Formula & Symmetry & System & Functional & Remark & Result \\
\hline
In3Se2 & Fdd2 & - & r²SCAN-L & - & average DOS within approximately ±0.2 eV of the Fermi level 0.185 states/eV per atom \\
Rh5Zn4Si & P4/mmm & (110) surface, 8.3 Å film & DFT-HSE06 & - & average DOS within approximately ±0.2 eV of the Fermi level 0.317 states/eV per atom \\
Ta₈Pd & - & film with its surfaces parallel to the (100) planes, about 10 Å thick & DFT-PBEsol & - & average DOS within approximately ±0.2 eV of the Fermi level 1.093 states/eV per atom \\
Nb₄Ru₅Ir & P1̄, triclinic & (001) slab, 12.2 Å film & r²SCAN-L & - & average DOS within approximately ±0.2 eV of the Fermi level 0.850 states/eV per atom \\
Ti2NbMo3 & Amm2 & - & r²SCAN-L & - & average DOS within approximately ±0.2 eV of the Fermi level 0.896 states/eV per atom \\
TiRhPtAu & I-4m2 & (100) surface, 5.9 Å film & DFT-HSE06 & - & average DOS within approximately ±0.2 eV of the Fermi level 0.619 states/eV per atom \\
BaPtPdAl₂ & Cmme, orthorhombic & (110) slab, 6.7 Å film & DFT-HSE06 & doubtful & average DOS within approximately ±0.2 eV of the Fermi level 0.400 states/eV per atom \\
TiNbRu₂ & P4/mmm, tetragonal & - & OFR2 & - & average DOS within approximately ±0.2 eV of the Fermi level 0.816 states/eV per atom \\
Hf4RhIn & P4/mmm & (110) surface, 6.8 Å film & DFT-PBEsol & - & average DOS within approximately ±0.2 eV of the Fermi level 0.969 states/eV per atom \\
Nb₂WCN₂ & P6̄m2, hexagonal & - & OFR2 & - & average DOS within approximately ±0.2 eV of the Fermi level 0.261 states/eV per atom \\
Mg₅TiIr₆ & - & film with its surfaces parallel to the (001) planes, about 13 Å thick ({110} on the underlying cubic axes), with In for the outermost Mg & DFT-PBEsol & - & average DOS within approximately ±0.2 eV of the Fermi level 0.505 states/eV per atom \\
MoGeSi & P4/nmm & (100) surface, 13.6 Å film & DFT-r2SCAN & - & average DOS within approximately ±0.2 eV of the Fermi level 0.225 states/eV per atom \\
Hf₂Ir & I4/mmm, tetragonal & (001) slab, 5.2 Å film & MVS & - & average DOS within approximately ±0.2 eV of the Fermi level 0.776 states/eV per atom \\
ZrPdIn₂ & P4/mmm, tetragonal & - & r²SCAN+D3(BJ) & - & average DOS within approximately ±0.2 eV of the Fermi level 0.375 states/eV per atom; mean Fermi velocity ⟨vF⟩ 6.520 10⁵ m/s \\
Ca3Pd2In3Ge & P-62m & (10-10) surface, 19.7 Å film & vdW-DF-cx & - & average DOS within approximately ±0.2 eV of the Fermi level 0.362 states/eV per atom \\
YAgAl & P-62m & (10-10) surface, 18.6 Å film & DFT-PBEsol & - & average DOS within approximately ±0.2 eV of the Fermi level 0.702 states/eV per atom \\
SrCaAg & I4mm, tetragonal & - & optPBE-vdW & - & average DOS within approximately ±0.2 eV of the Fermi level 0.914 states/eV per atom; mean Fermi velocity ⟨vF⟩ 3.931 10⁵ m/s; Hill-averaged shear modulus GH 11.60 GPa; isotropic Young's modulus in the Voigt–Reuss–Hill (VRH) scheme 29.92 GPa; C11 40.59 GPa; C12 16.41 GPa \\
LaAuCu₂ & - & film with its surfaces parallel to the (112̄0) planes, about 9 Å thick (on the ordered crystal's own axes), with Ag for the outermost Au & DFT-PBEsol & - & average DOS within approximately ±0.2 eV of the Fermi level 0.617 states/eV per atom \\
CoPdNi₄ & P3m1, trigonal & (112̄0) slab, 5.1 Å film & HSEsol & doubtful: the run may have ended in a false, metastable or unconverged electronic or spin state & average DOS within approximately ±0.2 eV of the Fermi level 0.226 states/eV per atom; electron spin polarization in an energy window around EF -3.66 %; maximum local spin moment 2.271 Bohr magnetons \\
TaRh6Pt5 & Cmmm & (010) surface, 5.8 Å film & mBEEF & - & average DOS within approximately ±0.2 eV of the Fermi level 1.373 states/eV per atom \\
PdAg₃ & P6₃/mmc, hexagonal & (101̄0) slab, 9.8 Å film & HISS & doubtful & average DOS within approximately ±0.2 eV of the Fermi level 0.264 states/eV per atom \\
Nb₂MoCo & P4/mmm, tetragonal & (110) slab, 8.9 Å film & DFT-r2SCAN & - & average DOS within approximately ±0.2 eV of the Fermi level 0.828 states/eV per atom; electron spin polarization in an energy window around EF -2.04 %; maximum local spin moment 1.574 Bohr magnetons \\
Cu₅Ge & C2/m, monoclinic & (100) slab, 15.3 Å film & DFT-r2SCAN & - & average DOS within approximately ±0.2 eV of the Fermi level 0.263 states/eV per atom \\
MgPdGa & I4mm, tetragonal & (100) slab, 6.5 Å film & DFT-PBEsol & doubtful & average DOS within approximately ±0.2 eV of the Fermi level 0.369 states/eV per atom \\